{"formula": "SiO2(0001) (α-quartz, initially bare, Si-O-Si terminated) after O → 2 F substitution at 3.5 sites/nm²", "case": "surface area of 1.44 nm² per cell", "xc": "r2SCAN+rVV10", "remark": "a rebuilt layer, which a real surface needn't reach; from a provisional projection", "mean F-Si ICOHP (added F bonded to 1 Si) [eV]": -9.21, "mean F-Si bond order ICOBI (added F bonded to 1 Si)": 0.69}
{"formula": "Si(111), with one H on each top Si atom, after adsorbing 2.6 HF per nm²", "case": "1.15 nm² cell", "xc": "r2SCAN+rVV10", "remark": "a rebuilt layer, which a real surface needn't reach; from a provisional projection", "mean F-Si ICOHP (added F bonded to 1 Si) [eV]": -8.67, "mean F-Si bond order ICOBI (added F bonded to 1 Si)": 0.68}